DFT results

CO on the mixed nickel/silicon-terminated NiSi (111) surface
functional: detailed balance with unit sticking on RPBE//rev-vdW-DF2
remark: the same calculation in rev-vdW-DF2 missed its lab check on binding energies
log10 k_des (s⁻¹) at 200 °C: 9.4
log10 k_des (s⁻¹) at 300 °C: 10.5
log10 k_des (s⁻¹) at 400 °C: 11.2

HF/θ-CuAl2(001) (Al-terminated)
functional: detailed balance with unit sticking on optB88-vdW//rev-vdW-DF2
remark: the same calculation in rev-vdW-DF2 missed its lab check on binding energies; some starts fell apart, so it may be short-lived
log10 k_des (s⁻¹) at 200 °C: 12.2
log10 k_des (s⁻¹) at 300 °C: 12.5
log10 k_des (s⁻¹) at 400 °C: 12.7

PtCl2(CO)2 adsorbed at the (011) face of PtSi with Si termination (axis convention b < a < c)
functional: detailed balance with unit sticking on r2SCAN+rVV10//rev-vdW-DF2
remark: the same calculation in rev-vdW-DF2 missed its lab check on binding energies; a pose with a barely broken bond is lower; some starts fell apart, so it may be short-lived
log10 k_des (s⁻¹) at 200 °C: -4.4
log10 k_des (s⁻¹) at 300 °C: -0.7
log10 k_des (s⁻¹) at 400 °C: 1.8

SiBr3Cl adsorbed on Mo/Si-terminated tetragonal MoSi2(110)
functional: detailed balance with unit sticking on r2SCAN+rVV10//rev-vdW-DF2
remark: the same calculation in rev-vdW-DF2 missed its lab check on binding energies
log10 k_des (s⁻¹) at 200 °C: -7.1
log10 k_des (s⁻¹) at 300 °C: -3.0
log10 k_des (s⁻¹) at 400 °C: -0.1

Al(dmap)Cl2 adsorbed on Al/Ni-terminated NiAl(110), dmap: 1-dimethylamino-2-propoxide
functional: detailed balance with unit sticking on rev-vdW-DF2
remark: this method missed its lab check on binding energies; an adsorbate has partly split
log10 k_des (s⁻¹) at 200 °C: 0.1
log10 k_des (s⁻¹) at 300 °C: 3.2
log10 k_des (s⁻¹) at 400 °C: 5.3

C2H2 on the mixed aluminum/iridium-terminated IrAl (110) surface
functional: detailed balance with unit sticking on r2SCAN+rVV10//rev-vdW-DF2
remark: the same calculation in rev-vdW-DF2 missed its lab check on binding energies
log10 k_des (s⁻¹) at 200 °C: -15.1
log10 k_des (s⁻¹) at 300 °C: -9.5
log10 k_des (s⁻¹) at 400 °C: -5.6

Sc(acac)3 adsorbed on Sc/Si-terminated ScSi(010) (axes c < a < b), acac: acetylacetonate
functional: detailed balance with unit sticking on RPBE//rev-vdW-DF2
remark: the same calculation in rev-vdW-DF2 missed its lab check on binding energies; the program warned about an electronic state
log10 k_des (s⁻¹) at 200 °C: -1.7
log10 k_des (s⁻¹) at 300 °C: 2.5
log10 k_des (s⁻¹) at 400 °C: 5.4

SiCl3CH3(ads) on Cu(111)
functional: detailed balance with unit sticking on r2SCAN+rVV10//rev-vdW-DF2
remark: the same calculation in rev-vdW-DF2 missed its lab check on binding energies
log10 k_des (s⁻¹) at 200 °C: 10.8
log10 k_des (s⁻¹) at 300 °C: 11.6
log10 k_des (s⁻¹) at 400 °C: 12.2

AlH2(Me-amd) on Rh(111), Me-amd: N,N'-dimethylacetamidinate
functional: detailed balance with unit sticking on optB88-vdW//rev-vdW-DF2
remark: the same calculation in rev-vdW-DF2 missed its lab check on binding energies; a bond is so stretched that an adsorbate may be little more than its pieces; some starts fell apart, so it may be short-lived
log10 k_des (s⁻¹) at 200 °C: -20.4
log10 k_des (s⁻¹) at 300 °C: -14.0
log10 k_des (s⁻¹) at 400 °C: -9.5

surface-bound CH3Cl on silicon-terminated Mo3Si(110)
functional: detailed balance with unit sticking on rev-vdW-DF2
remark: this method missed its lab check on binding energies
log10 k_des (s⁻¹) at 200 °C: 10.3
log10 k_des (s⁻¹) at 300 °C: 11.1
log10 k_des (s⁻¹) at 400 °C: 11.6

cyclo[C(C(CH3)2)CHCHC(CH2)CHCH] adsorbed on Ru(0001)
functional: detailed balance with unit sticking on r2SCAN+rVV10//rev-vdW-DF2
remark: the same calculation in rev-vdW-DF2 missed its lab check on binding energies
log10 k_des (s⁻¹) at 200 °C: -34.5
log10 k_des (s⁻¹) at 300 °C: -24.9
log10 k_des (s⁻¹) at 400 °C: -18.2

HfBr3 adsorbed on Hf/N-terminated HfN(100)
functional: detailed balance with unit sticking on optB88-vdW//rev-vdW-DF2
remark: the same calculation in rev-vdW-DF2 missed its lab check on binding energies
log10 k_des (s⁻¹) at 200 °C: -27.2
log10 k_des (s⁻¹) at 300 °C: -19.3
log10 k_des (s⁻¹) at 400 °C: -13.8

BH2OC(CH3)(CHC(CH3)(O))/Mo(111)
functional: detailed balance with unit sticking on rev-vdW-DF2
remark: this method missed its lab check on binding energies
log10 k_des (s⁻¹) at 200 °C: -14.4
log10 k_des (s⁻¹) at 300 °C: -8.6
log10 k_des (s⁻¹) at 400 °C: -4.5

Si-terminated TiSi(210) (lattice constants b < c < a) with adsorbed CH3Br
functional: detailed balance with unit sticking on RPBE//rev-vdW-DF2
remark: the same calculation in rev-vdW-DF2 missed its lab check on binding energies
log10 k_des (s⁻¹) at 200 °C: 13.5
log10 k_des (s⁻¹) at 300 °C: 13.7
log10 k_des (s⁻¹) at 400 °C: 13.8

AlH2(CH2CHCH2) on the mixed aluminum/cobalt-terminated CoAl (110) surface
functional: detailed balance with unit sticking on RPBE//rev-vdW-DF2
remark: the same calculation in rev-vdW-DF2 missed its lab check on binding energies; some starts fell apart, so it may be short-lived
log10 k_des (s⁻¹) at 200 °C: -12.4
log10 k_des (s⁻¹) at 300 °C: -7.4
log10 k_des (s⁻¹) at 400 °C: -3.9

WO2(ads) on W(110)
functional: detailed balance with unit sticking on rev-vdW-DF2
remark: this method missed its lab check on binding energies
log10 k_des (s⁻¹) at 200 °C: -49.6
log10 k_des (s⁻¹) at 300 °C: -37.9
log10 k_des (s⁻¹) at 400 °C: -29.6

Si(CH3)3(N(C(CH3)(NCH(CH3)2))(CH(CH3)2)) adsorbed on Co(0001)
functional: detailed balance with unit sticking on rev-vdW-DF2
remark: this method missed its lab check on binding energies
log10 k_des (s⁻¹) at 200 °C: 8.4
log10 k_des (s⁻¹) at 300 °C: 10.1
log10 k_des (s⁻¹) at 400 °C: 11.3

SiCl2F2* on Si-terminated C54-TiSi2(111)
functional: detailed balance with unit sticking on rev-vdW-DF2
remark: this method missed its lab check on binding energies
log10 k_des (s⁻¹) at 200 °C: 13.3
log10 k_des (s⁻¹) at 300 °C: 13.7
log10 k_des (s⁻¹) at 400 °C: 13.9

Rh(CH2CHCH2)(CO)2 adsorbed on Al/Rh-terminated RhAl(110)
functional: detailed balance with unit sticking on optB88-vdW//rev-vdW-DF2
remark: the same calculation in rev-vdW-DF2 missed its lab check on binding energies
log10 k_des (s⁻¹) at 200 °C: -11.4
log10 k_des (s⁻¹) at 300 °C: -6.2
log10 k_des (s⁻¹) at 400 °C: -2.6

H2* on the Mo/N-terminated β-Mo2N(001) surface
functional: detailed balance with unit sticking on rev-vdW-DF2
remark: this method missed its lab check on binding energies
log10 k_des (s⁻¹) at 200 °C: 9.6
log10 k_des (s⁻¹) at 300 °C: 10.5
log10 k_des (s⁻¹) at 400 °C: 11.2

AlCl2I on the mixed aluminum/scandium-terminated Al3Sc (111) surface
functional: detailed balance with unit sticking on RPBE//rev-vdW-DF2
remark: the same calculation in rev-vdW-DF2 missed its lab check on binding energies; some starts fell apart, so it may be short-lived
log10 k_des (s⁻¹) at 200 °C: 4.8
log10 k_des (s⁻¹) at 300 °C: 6.8
log10 k_des (s⁻¹) at 400 °C: 8.2

SiCl3N(CH3)2 on the mixed cobalt/silicon-terminated CoSi2 (110) surface
functional: detailed balance with unit sticking on rev-vdW-DF2
remark: this method missed its lab check on binding energies
log10 k_des (s⁻¹) at 200 °C: 10.5
log10 k_des (s⁻¹) at 300 °C: 11.6
log10 k_des (s⁻¹) at 400 °C: 12.4

surface-bound C2H4 on aluminum-terminated RuAl(100)
functional: detailed balance with unit sticking on rev-vdW-DF2
remark: this method missed its lab check on binding energies
log10 k_des (s⁻¹) at 200 °C: 6.8
log10 k_des (s⁻¹) at 300 °C: 8.5
log10 k_des (s⁻¹) at 400 °C: 9.7

cyclo[C(CH2CH3)CH2CH2CH2CH] adsorbed on Si-terminated NiSi2(111)
functional: detailed balance with unit sticking on r2SCAN+rVV10//rev-vdW-DF2
remark: the same calculation in rev-vdW-DF2 missed its lab check on binding energies
log10 k_des (s⁻¹) at 200 °C: 6.2
log10 k_des (s⁻¹) at 300 °C: 8.4
log10 k_des (s⁻¹) at 400 °C: 9.9